| compound | space group | theory | V/N [Å³/atom] |
|---|---|---|---|
| CsRb4SnP3 (cesium rubidium tin phosphide) | P21/c | r²SCAN+rVV10 | 33.9 |
| LiTa8Mo4N16 (lithium tantalum molybdenum nitride) | P4/mmm | r²SCAN+rVV10 | 10.5 |
| rhombohedral boron monosulfide | - | r²SCAN+rVV10 | 13.7 |
| SnGe3O8 | Cmmm | r²SCAN | 10.0 |